Computed values

When Cs₂RbAlF₆ (space group Fm3̄m, no. 225) is calculated with PBEsol (remark: without LO-TO splitting), the highest zone-center phonon is 547 cm⁻¹.
We ran MACE-MPA-0 (machine-learned potential) on TiPdPtGa (space group F-43m) and found that its formation energy is -0.74 eV per atom.
When Pb₄S₇O (space group P1, no. 1) is calculated with GAM, the density of states within about 0.4 eV of the Fermi level is 0.393 states/eV per atom.
We ran PET-OMAD-S (machine-learned potential) on ZrNbCu₂Si₄ (space group P4mm, no. 99) and found that its formation energy is -0.56 eV per atom.
When Zr₃AuZn₂ (space group P4/mmm, no. 123) is calculated with LDA, the density of states within about 0.2 eV of the Fermi level is 0.700 states/eV per atom.
We ran r2SCAN+D3(BJ) on Ga₆Se₅S (space group P3m1, no. 156) and found that its lowest optical phonon at the zone centre (negative if imaginary) is 15.67 cm⁻¹.
When Sr₃AsBr₃ (space group Pm3̄m, no. 221) is calculated with HISS (remark: without LO-TO splitting), the highest zone-center phonon is 153 cm⁻¹.
When ZrIr₂Li (space group P4/mmm, no. 123) is calculated with vdW-DF2 (remark: doubtful), the mean Fermi velocity is 4.108 10⁵ m/s.
When HgGa₄Sb₄Te (space group R3m, no. 160) (+2% uniaxial strain along [11-20]) is calculated with PBEsol (remark: without LO-TO splitting), the highest zone-center phonon is 214 cm⁻¹.
When rock-salt KCl (space group Fm-3m) is calculated with PBEsol, the hole mass (harmonic mean over directions) is 1.575 m_e, the shear modulus (Hill average) is 10.03 GPa, the Young's modulus (Hill average) is 25.50 GPa, the elastic constant C11 is 43.39 GPa and the elastic constant C12 is 6.13 GPa. Experiment gives KCl (Fm-3m) a shear modulus of 9.59 GPa (rock salt, single crystal, 298 K, Hill average of single-crystal elastic constants, ultrasonic pulse), a Young's modulus of 24 GPa (298 K, forged single crystal), a C11 of 40.95 GPa (adiabatic) and a C12 of 6.6 GPa (300 K).
When CdGaAlSTe₂Se (space group P1, no. 1) is calculated with r2SCAN (remark: doubtful), the hole mass (harmonic mean over directions) is 0.373 m_e.
We ran r2SCAN on MnCoNi₄ (space group Pmm2, no. 25) (at 10 GPa) and found that its volume is 10.6 Å³ per atom.